First-principles data

tetragonal Ga₂TlSc₅ [I4/mcm] by r2SCAN+rVV10 => E_f -0.56 eV atom⁻¹